Simulation summary

Within r²SCAN with HSE06 band edges, Co on Ti's site in Ca4TiN4 (P-1) (in the growth that favours it most) is found to have an E_form (EF at midgap) of 1.42 eV.
The H interstitial in Ho₃PrS₆ (P2₁/m) (under the most favorable growth conditions for the defect) was studied in r²SCAN with HSE06 band edges, where its E_form (EF at midgap) equals 1.07 eV.